First-principles data

B2Te5 [I4/m] was studied in PET-OMat-S (machine-learned potential), where its incompressibility equals 27 GPa.
Ti2CuAl [P4/mmm] was studied in EAM (force field) (remark: doubtful: it relaxed to a cell whose proportions differ from the given one's by over 8%), where its incompressibility equals 103 GPa.
beta′-AgZn [Pm-3m] was studied in DFT (PBEsol), where its incompressibility equals 114 GPa.
Within PET-MAD-S 1.6 (machine-learned potential), ZnTe [F-43m] is found to have an incompressibility of 47 GPa. When it is measured, the bulk modulus is 50 GPa.
Within DFT-LDA, ScYN2 [P4/mmm] is found to have an incompressibility of 198 GPa.
Hf2Ti2VN5 [R3m] was studied in SevenNet-0 (machine-learned potential), where its incompressibility equals 257 GPa.
NbSi4C5 [P3m1] was studied in MACE-MPA-0 (machine-learned potential), where its incompressibility equals 180 GPa.
Within DFT (PBEsol), Zn6Se5Te [P3m1] is found to have an incompressibility of 62 GPa.
cubic perovskite SrSnO3 was studied in WC, where its incompressibility equals 156 GPa.
In3GaS4 [Pm] was studied in PBE+D3(BJ), where its incompressibility equals 31 GPa.
CdCo2O3 [P3m1] was studied in PET-OMat-S (machine-learned potential) (remark: not the ground state), where its incompressibility equals 112 GPa.
PtCu3 [Pm-3m] was studied in vdW-DF2, where its incompressibility equals 118 GPa.
BaPI [Cc] was studied in SevenNet-l3i5 (machine-learned potential), where its incompressibility equals 26 GPa.
Mg2SnGeO6 [R3] was studied in DFT (PBEsol), where its incompressibility equals 179 GPa.
Within MACE-MPA-0 (machine-learned potential), TiN [Fm-3m] (cell parameters taken from HfN) is found to have an incompressibility of 118 GPa. In the lab, unstrained TiN (rock-salt, Fm-3m) shows a bulk modulus of 318 GPa.
Within MACE-MPA-0 (machine-learned potential), ScOH [Fddd] is found to have an incompressibility of 120 GPa.